We ran r2SCAN on a Ga dangling bond (backed by three N) with added Cl near the interface of Al2O3 on Al0.25Ga0.75N(0001) (in the Al0.25Ga0.75N, 0.8 Å away from interface 1 with Al2O3, gallium face (0001)) (remark: one site in one model; shallow levels aren't counted; a lower structure may be missing) and found that its charge state with the lowest formation energy at every Fermi level in the Al0.25Ga0.75N gap is 0.00 e.